First-principles data

Q: What does rev-vdW-DF2 give for solid Ti(C12H21Si)2 (C12H21Si has SMILES Cc1c(C)c([Si](C)(C)C)[c-](C)c1C) (molecular crystal, space group Cmce, 2 formula units per primitive cell) (remark: this method missed its lab check on differences between like compounds; this functional's sublimation energies depend on the pseudopotentials)?
A: The static sublimation energy (no vibrations) is 130.4 kJ/mol, the sublimation enthalpy at 298 K (estimated as the static energy minus 2RT) is 125.4 kJ/mol, the energy to separate the crystal into unrelaxed molecules is 151.0 kJ/mol and the energy change of a free molecule on relaxing from its shape in the crystal is -20.7 kJ/mol.

Q: What does hybrid DFT (HSE06) give for H-containing B_Si complex near the SiO$_{2}$/Si(001) interface (model no. 2) (at a depth of 0.6 Å in amorphous SiO$_{2}$ from interface 1) (remark: one site in one model; one charge is only metastable; this method missed its lab check)?
A: The transition level above valence band of Si (+2/0) is -0.73 eV and the transition level above valence band of Si (+1/0) is -1.47 eV.

Q: What does r2SCAN+rVV10 give for MoO$_{2}$Cl$_{2}$ on GaAs(110) where each outermost Ga holds one OH and each outermost As holds one H (associative (non-dissociative) adsorption at 0.74 nm⁻²) (remark: the surface is metastable, as it has a lower form; at best metastable, as a reacted form is lower in r2SCAN+rVV10)?
A: The deformation energy of the surface is 0.39 eV, the deformation energy of the adsorbate is 0.94 eV, the interaction energy of the deformed adsorbate and surface is -2.62 eV, the nonlocal dispersion term of the adsorption energy is -0.34 eV, the zero-point energy change on adsorption is 0.02 eV and the highest harmonic wavenumber of the adsorbate is 986 cm-1.

Q: What does binary-encounter-Bethe (BEB) theory on G0W0 levels//ωB97X-D3(BJ) give for gaseous CH3Br (name: bromomethane) (remark: not checked against measurements)?
A: The total electron-impact ionization cross section at 100 eV is 7.12 Å², the total electron-impact ionization cross section at 200 eV is 5.40 Å², the total electron-impact ionization cross section at 500 eV is 3.06 Å² and the total electron-impact ionization cross section at 1000 eV is 1.82 Å².

Task: estimate the hybrid DFT (HSE06) result for a defect pair of a Si-on-C antisite defect and Si-site Mg in 4H-SiC (space group P6$_{3}$mc, hexagonal) (4H polytype, charge +3, spin 1/2, on the quasi-cubic site of C and the quasi-cubic site of Si, about Cs symmetry, nucleus: C with 4 Si at 1.83 to 1.89 Å, 1.83 Å from the atom with the most spin, mean of 2 alike).
Answer: isotropic ¹³C hyperfine coupling a 13.9 MHz, axial ¹³C hyperfine coupling b (A∥ = a + 2b) 4.77 MHz, net spin on the atom (in its Voronoi cell) 0.046 electrons, net s spin on the atom (in its PAW sphere) 0.003 electrons and net p spin on the atom (in its PAW sphere) 0.021 electrons

Task: estimate the HSE06 ΔSCF result for an Al atom (bonded to 1 H at 1.76 Å and 4 N at 1.93 to 2.00 Å; bonded to the added H; 1.6 Å into the Al0.25Ga0.75N from the interface at the Ga face (0001) of GaN) at interstitial H (charge -1; 2.3 Å into the Al0.25Ga0.75N from the interface at the Ga face (0001) of GaN) in a stack of pseudomorphic Al$_{0.25}$Ga$_{0.75}$N/GaN(0001) (remark: atoms' shifts narrowly missed their lab check; one small model of the interface; the alloy is an ordered stand-in; the frozen core made Al's shifts 12% off in test molecules).
Answer: core-level Al 2p binding-energy shift (relative to the mean line inside the Al0.25Ga0.75N without the defect) -0.59 eV

Task: estimate the harmonic transition-state theory on rev-vdW-DF2 result for the reaction Al(N(CH3)2)3* → Al(N(CH3)2)2* + N(CH3)2* on Al/Ni-terminated NiAl(110) precovered with 2.4 Me-amd per nm² (1.64 nm² cell, Me-amd: N,N'-dimethylacetamidinate) (remark: this method missed its lab check on clean surfaces' barriers; the saddle has no imaginary mode on a rigid slab; may be too fast, as any rise to the separated fragments isn't counted).
Answer: log10 of the forward rate constant in s⁻¹ (200 °C) 3.1, log10 of the forward rate constant in s⁻¹ (300 °C) 4.8 and log10 of the forward rate constant in s⁻¹ (400 °C) 6.0

Task: estimate the DFT (r2SCAN) result for a defect pair of Si-site P and O-site F in zircon-type HfSiO$_{4}$ (charge -4, C1 symmetry, local vibrational mode: the highest of 3, mainly a stretch of O-P, in a phonon gap) (remark: its lab check passed, but had no case like this).
Answer: isotope shift of the harmonic wavenumber (¹⁸O in place of ¹⁶O at an O 1.67 Å from the defect's P) -14.5 cm-1

Task: estimate the HSE06 on r2SCAN geometries result for an O atom (bonded to 2 In and 2 Zn; 3.17 Å from the defect) at an O vacancy (charge 0; the missing O was bonded to 3 In and 1 Zn; nearest metals Zn at 1.6 Å, In at 2.1 Å, In at 2.3 Å, In at 2.8 Å and In at 2.9 Å) in In-Ga-Zn oxide (amorphous, 5:1:6 metal atomic ratio) (remark: such values missed their lab check; a learned potential made the glass).
Answer: quadrupole coupling C_Q of ¹⁷O 2.31 MHz

Q: What does PBEsol + harmonic transition-state theory on rescaled r2SCAN geometries and vibrations give for an extra C atom in amorphous Ta50C25N25 (mean over cells, no tunneling) (remark: not checked against measurements; a most stable site has a host atom moved to another place, and a lower one may have been missed; one hop may have a higher saddle; exchange with the host's own atoms wasn't searched, and may be easier; for H in metallic glasses such barriers are mostly above the measured ones; a learned potential made the glass; may be off by several orders of magnitude)?
A: The log10 of the diffusivity in m²/s (25 °C) is -59.1, the log10 of the diffusivity in m²/s (100 °C) is -48.6 and the log10 of the diffusivity in m²/s (400 °C) is -29.9.

Task: estimate the DFT (r2SCAN) result for an O atom (bonded to 3 Ga; to 2 Ga and 1 Zn without the defect; 2.50 Å from the defect) at interstitial H (charge -1; as H on metal; nearest metals Zn at 1.7 Å, Ga at 1.7 Å, Ga at 2.6 Å, Ga at 2.6 Å and Ga at 3.3 Å) in amorphous gallium-zinc oxide (5:1 Ga:Zn) (remark: not checked against measurements; a learned potential made the glass; usually not the lowest form at this charge; without the cell's charged background, about 0.2 eV higher per unit of positive charge; with the core hole its sign may differ).
Answer: initial-state O 1s binding-energy shift (relative to its element's mean in the defect-free film) -0.33 eV and initial-state O 1s binding-energy shift (relative to the same atom without the defect) -0.33 eV

Q: What does hybrid DFT (HSE06) give for Ga on Mg's site next to Sc on Mg's site in MgO (space group Fm-3m) (charge -1, spin 1/2, about C2v symmetry, nucleus: O with 5 Mg at 1.96 to 2.15 Å, 3.64 Å from the atom with the most spin, mean of 2 alike)?
A: The net p spin on the atom (in its PAW sphere) is 0.010 electrons.

Q: What does hybrid DFT (HSE06) give for a defect pair of interstitial Co and substitutional Sn in diamond cubic Si (charge +1, spin 1, about C2v symmetry, nucleus: Sn with 4 Si at 2.52 to 2.57 Å and 1 Co at 2.85 Å, part of the defect, 2.85 Å from the atom with the most spin) (remark: rough, as it's sensitive to the k-mesh; the isotropic part lacks core polarization)?
A: The isotropic ¹¹⁹Sn hyperfine coupling a is -40.0 MHz and the axial ¹¹⁹Sn hyperfine coupling b (A∥ = a + 2b) is -3.32 MHz.

Task: estimate the hybrid DFT (HSE06) result for a defect pair of a N vacancy and Ga-site Zn in wurtzite GaN (spin state with total moment 1 μB for defect charge +1 and 0 μB for defect charge 0) (remark: one charge is never the lowest (negative U)).
Answer: transition level above valence band (+1/0) 0.86 eV and transition level below conduction band (+1/0) 2.36 eV

Q: What does hybrid DFT (HSE06) give for Sb-site N in ordered AlSb$_{0.5}$As$_{0.5}$ (space group P$\bar{4}$m2, tetragonal) (ordered alloy)?
A: The distance from the N atom to its nearest neighbour, Al (charge 0) is 2.03 Å and the displacement of the N atom from the lattice site (charge 0) is 0.01 Å.

Task: estimate the TASK on r2SCAN geometries result for wz-CdS (P6_3mc) with 2.78% In substitution on the Cd sublattice, 5.5×10²⁰ cm⁻³ (periodic doping, neutral charge state, lattice vectors held at pristine r2SCAN+rVV10 values, SOC off) (remark: the same calculation in HSE06 missed its lab check).
Answer: optical effective mass along c (undoped host with as many electrons in rigid bands) 0.366 m_e and optical effective mass perpendicular to c (undoped host with as many electrons in rigid bands) 0.413 m_e